First-principles data

According to PET-OMat-S (machine-learned potential), Ga2Al5Sb7 (R3m) has a ΔH_f of -0.14 eV per atom. At the LDA level, SrSbS4 (P-1) (under biaxial strain of -1.5% in the (001) plane) shows an electron effective mass m* of 0.56 m0. According to r2SCAN, Lu5TiZn6 (Immm) (at the lattice parameters of Y5TiZn6) has an average DOS within approximately ±0.4 eV of the Fermi level of 0.600 states/eV per atom, a degree of spin polarisation around E_F of 1.78 %, a modulus of rigidity (Hill average) of 37.10 GPa, a polycrystalline Young's modulus (Hill) of 91.45 GPa, a largest on-site spin moment of 1.459 Bohr magnetons and an isotropic Poisson ratio (VRH) of 0.233. At the r2SCAN level, Y5AsSe4 (Immm) (on the lattice of Sc5AsSe4) shows an avg. NN distance r_NN of 2.722 Å and a mean bond length between the Y site and its 6 nearest neighbours of 2.733 Å. According to MACE-MPA-0 (machine-learned potential), TiTaFePt (F-43m) (remark: without LO-TO splitting) has an ω_max(Γ) of 198 1/cm. According to LDA, VSn3S7Se (P3m1) has an average DOS within approximately ±0.4 eV of the Fermi level of 0.315 states/eV per atom, a degree of spin polarisation around E_F of 69.53 % and a largest on-site spin moment of 1.594 Bohr magnetons. According to WC, TaPd6Al (P4/mmm) (remark: doubtful: it includes the strain energy of another functional's geometry) has a ΔH_f of -0.62 eV per atom. At the r2SCAN level, Pd4CuIn (C2/m) shows a unit cell dimension a of 8.895 Å, a b-axis lattice constant of 3.830 Å, a lattice constant c of 5.655 Å, a ρ of 10.99 g/cm^3, an avg. NN distance r_NN of 2.726 Å and a lattice parameter β (conventional cell) of 108.7 degrees.